Calculations on trigonal TmAgP$_{2}$Se$_{6}$ (space group P$\bar{3}$1c, No. 163) with r2SCAN+rVV10 (remark: 4f levels left out) yield an E_above_hull of 0.0 meV per atom and a density ρ of 5.38 g cm⁻³.

Calculations on orthorhombic Ti$_{3}$GaC (space group Cmmm, No. 65) with DFT-r2SCAN yield a nearest-neighbour Ti–C distance of 2.05 Å and a nearest-neighbour Ti–Ga distance of 2.88 Å.

Calculations on monoclinic SbP (space group C2/m, No. 12) with r2SCAN+rVV10 yield an elastic constant C$_{11}$ of 57.9 GPa, an elastic constant C$_{12}$ of -5.8 GPa, an elastic constant C$_{13}$ of 14.5 GPa, an elastic constant C$_{22}$ of 168 GPa, an elastic constant C$_{23}$ of 5.8 GPa and an elastic constant C$_{33}$ of 83.8 GPa.

Calculations on triclinic Ra$_{2}$B$_{2}$O$_{5}$ (space group P$\bar{1}$, No. 2) with DFT-r2SCAN yield an E_above_hull of 0.0 meV per atom, an atomization energy per atom of 6.17 eV atom⁻¹, a density ρ of 6.12 g cm⁻³ and a formation enthalpy with spin-orbit coupling of -2.890 eV atom⁻¹.

Calculations on AgGaTeSe (space group I212121) with r2SCAN+rVV10 yield a bulk-to-shear modulus ratio of 3.33, a longitudinal sound velocity v$_{L}$ of 3.53 km s⁻¹, a sound velocity v$_{T}$ (shear mode) of 1.64 km s⁻¹, an average sound velocity of 1.84 km s⁻¹, a Debye temperature of 182 K and a minimal lattice thermal conductivity (k$_{min}$) of 0.42 W/m·K.

Calculations on tetragonal TiRh$_{2}$Al$_{3}$ (space group P4/mmm, No. 123) with DFT-r2SCAN yield a nearest-neighbour Rh–Al distance of 2.57 Å and a nearest-neighbour Ti–Al distance of 2.82 Å.

With r2SCAN+rVV10, we obtain for Rb3Ag2PdBr9 (space group P-3m1) a hyperbolic spectral bandwidth Δ(ħω) of 0.00 eV and an absorptive part ε$_{2}$ of the interband dielectric function averaged from 800 to 2500 nm of 14.

With DFT-r2SCAN, we obtain for monoclinic CsAsOF$_{4}$ (space group P2$_{1}$/c, No. 14) a mean Bader basin volume V$_{Bader}$ of Cs of 35.4 Å^3, a mean Bader basin volume V$_{Bader}$ of As of 5.4 Å^3, a mean Bader basin volume V$_{Bader}$ of O of 14.8 Å^3 and a mean Bader basin volume V$_{Bader}$ of F of 15.5 Å^3.